[HSE06 ΔSCF on r²SCAN+rVV10 geometries] bare monoclinic HfO2(-111), surface Hf atom (bonded to 6 O, and to 2 C of the adsorbate; 1.1 Å below the adsorbate-free surface's top heavy atom) beside intact adsorbed C2H4, coverage 0.76 per nm² (remark: its lab check passed, but had no case like this; its calibration, in a metal, may not carry over; less sure for a transition metal in a compound): Hf 4f7/2 XPS peak position on a binding-energy scale zeroed at the adsorbate-free surface's vacuum level and calibrated with one measured line = 21.87 eV